## GaP [F-43m], C on P's site at the P core of the 30° Shockley partial, Burgers vector 1/6⟨112⟩, line along ⟨110⟩, glide plane (111), core structure: glide set, with its core atoms paired along the line, one defect per 15.4 Å of line
r²SCAN results
remark: this method missed its lab check in Si; includes the potential of a charged line, which depends on the cell
dislocation binding energy of the defect with charge -1, positive if attractive: 0.50 eV

## CuAl2 (copper dialuminide) [I4/mcm, No. 140], Pd randomly substituted for Cu, c = 2.9/100 per lattice site, or 9% relative to Cu sites only
r2SCAN on PBEsol geometries results
DOS at EF: 0.32 states/(eV atom)

## monoclinic ZrO2 [P21/c], Sc on Zr's site next to Ti on Zr's site, charge 0, spin 1/2, about C1 symmetry, nucleus: Ti with 7 O at 1.81 to 2.44 Å, part of the defect, 4.21 Å from the atom with the most spin
DD-PBE0 on HSE06 geometries results
remark: not checked against measurements; a lower, rearranged state exists
e²qQ/h of ⁴⁷Ti: 20.3 MHz

## Pb_Al at the Σ7 (321)[-111] STGB in fcc Al, one Pb per 0.30 nm² of grain boundary, 0 K tensile test along the boundary normal without Poisson contraction, 52-site bicrystal, smallest width 4.9 Å, boundary separation 14 Å, strain referenced to the pristine bicrystal length, tensile positive
GGA-PBEsol results
normal stress at 18% strain: 7.5 GPa
normal stress at 19.5% strain: 7.6 GPa

## GaN (gallium mononitride), Mg_Ga-Be_Ga associate, spin magnetic moments of 1 and 0 μB in charge states +1 and 0, respectively
r2SCAN + one-dimensional multiphonon theory with HSE06 coupling results
remark: one charge is never the lowest (negative U); the spin is unsure; one charge would lose its carrier to a band; other routes probably dominate; such values missed their lab check badly, and real capture can be far faster
direct nonradiative multiphonon electron capture cross section at T = 300 K, initial charge state +1: 1.1e-19 cm²

## Ge [Fd-3m], ordered alloy with Sn on 1 of 8 Ge sites, neutral Ge7Sn cell of symmetry P-43m, in shear on (111) along [11-2], other stresses relaxed
r²SCAN results
volume strain εV under 1.4% applied shear strain: 0.0 %
volume strain εV under 3.5% applied shear strain: 0.0 %
volume strain εV under 7% applied shear strain: 0.0 %
volume strain εV under 10.5% applied shear strain: 0.0 %
volume strain εV under 14% applied shear strain: -0.1 %
volume strain εV under 17.5% applied shear strain: -0.3 %

## cubic yttrium(III) oxide, Fe_Y, charge +1, spin 2, on the Y site with 6 O at a mean 2.28 Å, about Ci symmetry, nucleus: O with 1 Fe at 2.24 Å and 3 Y at 2.24 to 2.29 Å, 2.24 Å from the atom with the most spin, mean of 2 alike
r2SCAN on HSE06 geometries results
¹⁷O CQ: -2.77 MHz
Voronoi spin population of the atom: 0.125 electrons

## SiICH3 on (010)-oriented ScSi with a mixed Sc/Si terminating layer (crystal axes chosen so that c < a < b)
r2SCAN+rVV10//rev-vdW-DF2 results
remark: the same calculation in rev-vdW-DF2 missed its lab check; some starts fell apart, so it may be short-lived
ΔE_form (ref. CH4(g), SiH4(g), HI(g), H2(g)): -0.11 eV

## (Al, Mo) co-doped monoclinic HfO2 (P21/c) with 6.25% Al and 3.12% Mo on the cation sites, 0 GPa, Hf29Al2MoO64 quasirandom supercell, single configuration
DFT-LDA results
remark: not checked against measurements
total energy relative to the ferroelectric orthorhombic phase (Pca21): -45.6 meV per formula unit

## scandium-doped HfO2, antipolar orthorhombic phase (Pbca), 6.25% of cation sites doped, 1.56% of oxygen sites vacant as compensation, film constrained in plane to the (111) net of the polar phase, biaxially strained by -2%, own lowest-energy orientation, alloy modeled by one Hf30Sc2O63 SQS
HSE06 on r2SCAN+rVV10 geometries results
remark: not checked against measurements
calculated band-gap energy (counting any defect levels): 5.19 eV

## bond-breaking step RuCl4* → RuCl3* + Cl* on chlorine-precovered ruthenium (0001), 5.9 Cl nm⁻², 1.02 nm² surface supercell
harmonic transition-state theory on rev-vdW-DF2 results
remark: this method missed its lab check on clean surfaces' barriers; the barrier may be too high, as the path starts above the reactants' lowest state; any barrier to entering the layer is left out; only an estimate, as no saddle converged; may be too fast, as any rise to the separated fragments isn't counted
log10 of the reactive sticking probability at 300 °C, assuming no blocking by the layer: 0.0

## HfO2 [Pca21], N on O's site next to Sr on Hf's site, charge +1, at a 3-fold site of O, C1 symmetry, atom: the defect's N, with 2 O, 2 Hf and 1 Sr as neighbours
r²SCAN results
remark: the structure may be metastable in r2SCAN
largest wavenumber from the one-atom partial Hessian (rest of the lattice frozen): 810 cm⁻¹
second-highest vibrational wavenumber from the single-atom partial Hessian (all other atoms frozen): 579 cm⁻¹
Einstein wavenumber along the softest principal axis (all other atoms fixed): 542 cm⁻¹

## silicon vacancy (V_Si) near the interface of SiO2 with (001)-oriented Si0.75Ge0.25 coherently strained to silicon, distance 5.0 Å into Si0.75Ge0.25 from interface 1, 1 Ge + 3 Si coordinated site, EF at VBM of Si0.75Ge0.25, elemental Si reference
r²SCAN results
remark: one site in one model; a nearby site is lower; a lower state of another sort isn't counted; not converged with the cell's size; not checked against measurements
formation energy (q = 0): 3.30 eV

## amorphous In-Ga oxide (In:Ga = 1:2), O atom (bonded to 1 In and 2 Ga; 2.82 Å from the defect) at interstitial H (charge -1; as a hydroxyl; nearest metals Ga at 2.5 Å, Ga at 2.5 Å, Ga at 2.5 Å, Ga at 2.6 Å and In at 2.8 Å)
LAK on r2SCAN geometries results
remark: such values missed their lab check; a learned potential made the glass; metals trap two of the electrons, and in HSE06 such forms are almost never as stable as charge +1; includes a lasting rearrangement of the glass
¹⁷O quadrupolar coupling constant C_Q: 2.51 MHz

## amorphous indium gallium zinc oxide with an atomic ratio of In:Ga:Zn = 1:1:4, H atom (neighbours Zn at 1.64 Å (which has 2 O), Zn at 1.71 Å (4 O); nearest O at 2.57 and 2.82 Å) at an O vacancy with one H 2.9 Å away (charge -1; as H on metal; the missing O was bonded to 4 Zn; the metals nearest to the vacant site are Zn at 1.1 Å, Zn at 1.6 Å, Zn at 2.2 Å, Zn at 3.2 Å and Zn at 3.3 Å)
LAK on r2SCAN geometries results
remark: such values missed their lab check, which had only other elements; a learned potential made the glass; metals trap two of the electrons, and in HSE06 such forms are almost never as stable as charge +1; includes a lasting rearrangement of the glass
²H quadrupolar coupling constant (C_Q): 0.067 MHz
quadrupolar asymmetry parameter ηQ: 0.38

## gas-phase ligand exchange between Ru(CH3)Cl3 and Al(CH3)3 to form Ru(CH3)2Cl2 and Al(CH3)2Cl
collision theory for hard spheres 5 Å across results
remark: not checked against measurements; no saddle was found, and the real rate may be far lower; needs a change of spin, so may be far slower
log10 of the upper limit to the high-pressure rate constant (cm³ molecule⁻¹ s⁻¹) for the singlet pathway at 100 °C: -9.5
log10 of the upper limit to the high-pressure rate constant (cm³ molecule⁻¹ s⁻¹) for the singlet pathway at 200 °C: -9.5
log10 of the upper limit to the high-pressure rate constant (cm³ molecule⁻¹ s⁻¹) for the singlet pathway at 300 °C: -9.4
log10 of the upper limit to the high-pressure rate constant (cm³ molecule⁻¹ s⁻¹) for the singlet pathway at 400 °C: -9.4

## amorphous In-Ga-Zn oxide (In:Ga:Zn = 1:2:1), In atom (bonded to 5 O at 2.02 to 2.25 Å), defect-free, quenched sample 6
r2SCAN with semicore states results
remark: such values missed their lab check, which had only other elements; a learned potential made the glass
QCC C_Q for In-115: -248 MHz

## Mo2C (molybdenum hemicarbide) [Pbcn, No. 60], Ge_i
optB86b-vdW on r2SCAN geometries results
remark: not checked against measurements
Ge defect formation energy (reference: elemental bulk Ge): 4.71 eV

## adsorbate-free Cu(111), band of the symmetric Ru-C stretch of CH bonded to two C and Ru (one mode per cell) at the reacting site after the step RuCp2 → Ru(C5H5)* + C5H5*, 0.9 nm² supercell
GGA-PBEsol results
remark: the product may have lower forms
average length of the bonds undergoing the stretching vibration: 2.146 Å

## In-Ga-O in the amorphous phase (In:Ga at. ratio 2:1), O atom (bonded to 4 In; 2.61 Å from the defect) at an O vacancy with one H 4.3 Å away (charge -1; as H on metal; the missing O was bonded to 2 In and 1 Ga; the metals nearest to the vacant site are In at 1.8 Å, In at 2.0 Å, In at 2.2 Å, In at 2.3 Å and In at 3.8 Å)
r²SCAN results
remark: not checked against measurements; a learned potential made the glass; it may ionize in a larger cell; metals trap two of the electrons, and in HSE06 such forms are almost never as stable as charge +1; without the cell's charged background, about 0.2 eV higher per unit of positive charge; with the core hole its sign may differ
initial-state O 1s binding energy relative to the average for oxygen in the defect-free film: -0.23 eV
initial-state O 1s core-level binding energy shift relative to the same atom in the defect-free structure: 0.18 eV

## orthorhombic tritantalum pentanitride, Ba_Ta, Wyckoff 4c, CN = 6 (N), d_avg = 2.08 Å
r²SCAN results
dNN(Ba–N) at q = +1: 2.61 Å
Δr(Ba) from the lattice site, q = +1: 0.85 Å
dNN(Ba–N) at q = -1: 2.41 Å
Δr(Ba) from the lattice site, q = -1: 1.80 Å
dNN(Ba–N) at q = -3: 2.42 Å
Δr(Ba) from the lattice site, q = -3: 2.03 Å

## the gas-phase dissociative electron attachment e⁻ + PPhCl2 → PCl2 + Ph⁻
CCSD(T)//ωB97X-D3(BJ) results
remark: not checked against measurements
thermochemical threshold Eth(0 K): 2.34 eV

## solution-phase reaction HF + Si(OH)3(SiH2F) → SiH3F + SiF(OH)3 (solvent: water), purely implicit solvation in pure water, undissociated molecules at 1 M
PBE0-D3(BJ)/SMD//B3LYP-D4 results
remark: checked against only a few measurements; the continuum hydrates HF too weakly
Gibbs free energy of reaction at 25 °C: -150.7 kJ mol⁻¹

## MgZnO2 [Pmc21, No. 26], Ta_Zn, alloy with ordered site occupancies, growth conditions best suited to forming the defect, μ_Ta − μ_Ta(elemental) = -3.13 eV, μ_Zn − μ_Zn(elemental) = 0 eV
r2SCAN with HSE06 band edges results
remark: a lower state may be missing; the host itself is unstable; the chemical potentials are unsure; an unsure finite-size correction; not checked against measurements
E_form at the VBM (q = +3): -5.82 eV
E_form at the VBM (q = +2): -2.51 eV
defect formation energy E^f for a mid-gap Fermi level: -0.02 eV

## TaSi2 (tantalum disilicide) [P6222, No. 180], C interstitial migration, slowest diffusion direction, parallel to the (001) plane
r2SCAN+rVV10 + harmonic transition-state theory on rescaled r2SCAN geometries and vibrations results
remark: not checked against measurements; most of the impurity would be trapped at vacancies, so a measured diffusivity would be lower
common logarithm of the diffusion constant in m² s⁻¹ at 100 °C: -16.8
common logarithm of the diffusion constant in m² s⁻¹ at 400 °C: -12.0
common logarithm of the diffusion constant in m² s⁻¹ at 800 °C: -9.7
effective activation energy of diffusivity, −kB d(ln D)/d(1/T), at 400 °C: 0.80 eV
log₁₀[D₀/(m² s⁻¹)] at 400 °C: -6.0

## hydroxylated hexagonal La2O3(0001), with 10.0 OH per nm², band of the O-H stretch of weakly hydrogen-bonded OH bonded to Hf and two La (one mode per cell) at the reacting site before the step O-H* + O-HfCl3* → (O)2HfCl2* + HCl (earlier: HfCl4 binds at O-H and loses Cl as HCl), 1.2 nm² cell
r2SCAN+rVV10 results
remark: one of several forms of this termination
average length of the bonds undergoing the stretching vibration: 0.969 Å
longitudinal interatomic force constant (Cartesian IFC) of the bond: 46.4 eV/Å²
H-bond contact distance between H and Cl: 2.63 Å

## complex between the products Si(OCH2)(OCH3)3 and OH of the gas-phase Si(OCH3)4 + O abstraction reaction, multiplicity = 3
ωB97X-D3(BJ) results
r(C–H) of the scissile bond: 2.23 Å
MBO of the C–H bond that breaks in the reaction: 0.10
oxygen–hydrogen distance for the bond that the reaction forms: 0.99 Å
Mayer bond index of the O-H bond that the reaction creates: 0.94

## In-Zn-O in the amorphous phase (In:Zn at. ratio 2:1), O atom (bonded to 3 In and 1 Zn; 3.28 Å from the defect) at interstitial H (charge -1; as H on metal; nearest metals In at 1.8 Å, In at 1.9 Å, Zn at 2.9 Å, In at 3.0 Å and In at 3.2 Å)
HSE06 on r2SCAN geometries results
remark: such values missed their lab check; a learned potential made the glass; usually not the lowest form at this charge
¹⁷O quadrupolar coupling constant C_Q: 2.87 MHz

## CH3OH* fragmentation step giving CH3* + OH* on a RuAl(110) slab with an Al/Ru mixed termination
optB88-vdW//rev-vdW-DF2 results
remark: not checked against measurements
reaction energy E_rxn, non-interacting separate adsorbates: -0.97 eV

## bare TiN(100), surface Ti atom (bonded to 5 N, and to N of the adsorbate; 0.1 Å below the adsorbate-free surface's top heavy atom; one of 2 alike) beside the adsorbed product of the step Zr(NEtMe)4 → Zr(NEtMe)3* + NEtMe*, coverage 0.86 per nm²
PBEsol ΔSCF on r2SCAN+rVV10 geometries results
remark: its lab check passed, but had no case like this; the product may have lower forms
Ti 2p3/2 CLS relative to the substrate component: -0.07 eV

## hydroxylated α-cristobalite SiO2(101) (single silanols, 4.9 OH/nm²), band of the symmetric N-C stretch of CH3 bonded to N (mixed with the rock of CH3 bonded to N; Si-N stretch of N bonded to two C and Si; the higher in wavenumber of 2 such; one mode per cell) at the reacting site after the step Hf-O-H* + SiH(NMe2)3 → Hf-O-SiH(NMe2)2* + HNMe2 (earlier: HfCl4 binds at O-H and loses Cl as HCl, then H2O replaces the grafted group's Cl with OH, releasing HCl (three times)), 1.6 nm² supercell
GGA-PBEsol results
remark: such values missed their lab check in r2SCAN+rVV10; the product may have lower forms
harmonic wavenumber: 999 cm⁻¹

## InGaZnO4 (indium gallium zinc oxide) [P2/m, No. 10], O_i-W_In associate, ordered-cation cell, In site, coordination number 6 (O), d_avg = 2.19 Å, M = 1 μB (q = +2), M = 0 μB (q = +1), metastable at q = +1
DD-r2SCAN results
remark: one charge is never the lowest (negative U); such barriers missed their lab check, and real ones can be far lower
classical barrier to electron trapping by the defect in charge state +2, from configuration-coordinate curves: 0.16 eV
nonradiative electron capture barrier in the Marcus approximation, charge state +2 before capture: 0.12 eV
hole capture barrier from Marcus theory (initial charge state +1): 0.02 eV